We ran PET-OMat-S (machine-learned potential) on BeZn3S4 (space group P3m1) and found that its cell volume per atom is 18.8 Å³ per atom.

We ran LDA on LuTaO4 (space group P-4m2) and found that its orientationally averaged effective hole mass (harmonic average) is 1.459 m_0.

We ran PBE on CrV2CSi (space group Cmcm) and found that its cell volume per atom is 11.5 Å³ per atom.

When NaBH4 (space group P42/nmc) (started as P42/nmc) is calculated with GLLB-SC, the theoretical Eg is 10.34 eV.

When LuLaRu6Sn4 (space group P6/mmm) (under 3 GPa pressure) is calculated with PET-OMat-S (machine-learned potential), the cell volume per atom is 19.5 Å³ per atom.

When Al2AsBi (space group R3m) is calculated with PBEsol, the density is 5.162 g cm⁻³, the mean NN distance is 2.539 Å, the cell parameter a is 4.245 Å, the cell length c is 20.90 Å and the average Bi-site bond length (4 nearest neighbors) is 2.684 Å.

As measured, unstrained AlP (adamantine, F-43m) has a band gap of 2.41 eV (300 K). When zinc-blende AlP (under uniaxial strain of +0.8% in the [110] direction) is calculated with B3LYP, the theoretical Eg is 2.92 eV.

When HfRh3 (space group Pm-3m) is calculated with PBEsol (remark: without LO-TO splitting), the highest Γ-point phonon frequency is 212 cm-1.

We ran r2SCAN+rVV10 on ZrTe2 (space group P-3m1) and found that its cell volume per atom is 31.0 Å³ per atom.

When Ga4TeSeS2 (space group P3m1) (ε_biax = +0.8% in the (0001) plane) is calculated with LDA, the cell volume per atom is 24.0 Å³ per atom.

When SnSi3 (space group P3m1) (under uniaxial strain of +3.6% in the [1-100] direction) is calculated with HSE06, the theoretical Eg is 0.24 eV.

When WMnP2Br2 (space group P-6m2) is calculated with PBE, the net spin moment is 0.82 μ_B/atom.

We ran PBE on HfWNb2Si4 (space group Pmmm) (under 20 GPa pressure) and found that its cell parameter a is 3.500 Å, its b is 4.476 Å, its cell length c is 7.364 Å, its density is 9.508 g cm⁻³, its mean NN distance is 2.526 Å and its average W-site bond length (12 nearest neighbors) is 2.742 Å.

When VWGe2Si2 (space group P4/mmm) (ε_biax = +2% in the (001) plane) is calculated with PBEsol, the cell volume per atom is 14.2 Å³ per atom.

When Sn2Ge2Se3Te (space group Pm) (under uniaxial strain of +1.6% in the [010] direction) is calculated with HSE06@PBE, the theoretical lowest direct bandgap is 0.876 eV.

When NbMo3S6Se2 (space group P3m1) is calculated with PBE, the density of states within about 0.4 eV of the Fermi energy is 0.198 states/eV per atom.

Measurements on ZrO2 (phase not stated) find a band gap of 5.8 eV (gate oxide). When rutile-type ZrO2 (space group P42/mnm) is calculated with WC, the theoretical Eg is 3.45 eV.

When Ag3Cu3Sn2 (space group Pmm2) (ε_biax = -1% in the (001) plane) is calculated with r2SCAN (remark: doubtful), the E(ε) − E(0) is 1.004 meV per atom.

When SrAg4CdO4 (space group C2) is calculated with PBE, the density is 6.080 g cm⁻³, the mean NN distance is 2.126 Å, the cell parameter a is 8.893 Å, the b is 9.164 Å, the cell length c is 6.341 Å and the conventional-cell β is 132.7 degrees.

When Zr3Si3N8 (space group R3) (ε_biax = -2.4% in the (0001) plane) is calculated with PET-OMAD-S (machine-learned potential), the E(ε) − E(0) is 12.14 meV per atom and the direction-averaged in-plane stress σip (positive for tension) is -8.038 GPa.

When SrZn2Sb2 (space group P-3m1) (under uniaxial strain of +3% in the [11-20] direction) is calculated with RPBE, the E(ε) − E(0) is 4.946 meV per atom and the uniaxial tensile stress (negative in compression) is 1.750 GPa.

We ran PET-OMat-S (machine-learned potential) on K4AgCl5 (space group Immm) and found that its E_f is -1.78 eV atom⁻¹.

We ran WC on a 2D sheet of CdI2 and found that its CBM effective mass is 0.48 m_0.

When Ag3Co3Sn2 (space group P4mm) is calculated with r2SCAN, the density of states within about 0.2 eV of the Fermi energy is 0.621 states/eV per atom, the spin polarization P close to the Fermi level is -57.16 % and the largest local spin magnetic moment μ_spin is 1.915 μB.